First-principles data

Within r²SCAN+rVV10, Pb2PdMoO6 in P21/m is found to have an elastic shear modulus of 21 GPa and a Young's modulus of elasticity of 53 GPa.
NbMoN3 in Cmcm was studied in DFT (PBEsol), where its average volume per atom equals 10.6 Å³/atom.
Li5Nb4SbF30 in P3 was studied in r²SCAN+rVV10, where its computed min. direct gap equals 6.13 eV.
Within r²SCAN+rVV10, a (10-11)-oriented surface of CaSnTe2 in R-3m is found to have a surface formation energy of 0.47 J m⁻².
A (0001)-oriented surface of delta-tungsten mononitride was studied in DFT (r2SCAN) (remark: on (0001), O next to W, H to N and W), where its r²SCAN barrier height ΔE‡ for dissociating adsorbed H2O equals 0.28 eV and its r²SCAN transition state energy for dissociative chemisorption of H2O equals -0.3 eV.
RbTi3N4 in R-3m was studied in DFT (r2SCAN), where its incompressibility equals 179 GPa.
LaPdAsO in R-3m was studied in DFT (r2SCAN), where its density ρ equals 7.26 g/cc, its energy relative to the most stable decomposition products equals 67 meV per atom, its atomization energy per atom equals 5.43 eV/atom and its N(EF) equals 0.31 per eV per atom.
MgSnS2 in R-3m was studied in r²SCAN+rVV10, where its elastic shear modulus equals 37 GPa and its Young's modulus of elasticity equals 94 GPa.